First-principles data

Compound & Symmetry & Method & Incompressibility [GPa] \\
\hline
In2AlGa5As8 & Cm & PET-OMat-S (machine-learned potential) & 58 \\
ordered Mg$_{0.5}$Hg$_{0.5}$S & R3m & PET-OMat-S (machine-learned potential) & 52 \\